Computed values

HZO (space group Pc, No. 7), pair made of an oxygen vacancy and the hydrogen interstitial, C1-symmetry defect of charge -2 at a 3-fold coordinated oxygen site, polar orthorhombic structure with alternating (001) layers of hafnium and zirconium by PBEsol at r²SCAN's lattice → minimum H-Zr bond distance at the defect site 2.009 Å
monoclinic ZrO2 (space group P21/c), vacancy of O next to interstitial H, charge -1, at a 4-fold site of O, C1 symmetry by HSE06 at r²SCAN's lattice (remark: the structure may be metastable in r2SCAN) → shortest defect bond length d_H-Zr from a single-k-point calculation in the 72-site supercell 1.991 Å